First-principles data

the gas-phase reaction BH2I → BI + H2 was studied in transition-state theory on CCSD(T)//PBE0-D3(BJ) with Lindemann falloff (remark: the same calculation in ωB97M-V missed its lab check on main-group rates), where its log₁₀ of the unimolecular rate constant k_uni (s⁻¹) at 300 °C in 100 Pa of N2 equals -21.1.
Within transition-state theory on PBE0-D3(BJ) with Lindemann falloff, the gas-phase reaction Si(CH3)3(OH) → Si(CH2)(CH3)2 + H2O (remark: the same calculation in ωB97M-V missed its lab check on main-group rates; the saddle lies below the separated products) is found to have a log₁₀ of the unimolecular rate constant k_uni (s⁻¹) at 300 °C in 100 Pa of N2 of -13.8.